formula, symmetry, functional, magnetic moment per atom [μ_B/atom]
hexagonal ordered Ba0.5Sr0.5CoO3, "P-6m2, No. 187", r2SCAN+U, 0.20